Calculated properties

| Crystal | Symmetry | Case | Method | Result | lab value |
|---|---|---|---|---|---|
| cubic perovskite cesium calcium fluoride | - | applied [110]–[001] shear of +2.25% | PBEsol | lowest optical phonon at the zone centre (negative if imaginary) 80.26 cm⁻¹; mean electronic relative permittivity 2.399; long-wavelength refractive index (mean over directions) 1.549 | - |
| orthorhombic ordered Mo₅Ge₁.₅Si₁.₅ | Fmm2 | - | PET-OMat-S (machine-learned potential) | energy of formation -0.24 eV/atom | - |
| orthorhombic lithium iron nitride (Li₃FeN₂) | Ibam | uniaxially strained by -1.2% along [010] | PET-OMat-S (machine-learned potential) | energy relative to the unstrained cell 0.880 meV/atom; uniaxial stress, positive in tension -2.586 GPa | - |
| trigonal Ca₃Ag₃AsP₂ | P3 | - | r2SCAN+D3(BJ)-ATM | calculated band gap 0.00 eV | - |
| Pd2AuBi | Fm-3m | - | PBE | lowest optical phonon at the zone centre (negative if imaginary) 97.82 cm⁻¹ | - |
| Sc2MgTl | Fm-3m | on the lattice of Li2MgTl | PET-OMat-S (machine-learned potential) | lowest optical phonon at the zone centre (negative if imaginary) 167.7 cm⁻¹ | - |
| monoclinic tungsten diarsenide (WAs₂) | C2/m | +3% axial strain along [100] at fixed cross-section | PBE | calculated band gap 0.00 eV | - |
| cubic perovskite lanthanum aluminate | - | uniaxially strained by -1.5% along [110] | PBE+D3(BJ) | energy relative to the unstrained cell 2.813 meV/atom; uniaxial stress, positive in tension -5.577 GPa | - |
| orthorhombic TiFeIr₂B₂ | Amm2 | - | PBE | volume 11.0 Å³/atom | - |
| monoclinic Ni₃Ag₃Sn₂ | Pm | - | PBE | energy of formation 0.07 eV/atom | - |
| AlCo | P4/nmm | - | LDA | calculated band gap 0.00 eV | AlCo (Pm-3m): band gap = 0 eV (metallic, no gap) |
| tetragonal ordered PbZr₀.₅Hf₀.₅O₃ | P4mm | at the lattice parameters of Pb₂ZrTiO₆ | PBE | calculated band gap 2.23 eV | - |